| formula | case | theory | result |
|---|---|---|---|
| gaseous COF2 | name: carbonyl fluoride | ωB97X-D3(BJ) | Hirshfeld partial charge on carbon 0.32 e; Hirshfeld partial charge on oxygen -0.23 e; Hirshfeld net atomic charge on each fluorine -0.04 e |
| gaseous CHI3⁺ | doublet, rearranged, cation of: triiodomethane | ωB97X-D3(BJ) | Hirshfeld partial charge on carbon -0.10 e; Hirshfeld partial charge on hydrogen 0.09 e; min. signed Hirshfeld charge on one I atom 0.19 e; maximum Hirshfeld atomic charge q_max(I) 0.41 e; Hirshfeld ρ_s(C) 0.02; Hirshfeld ρ_s(H) 0.00 |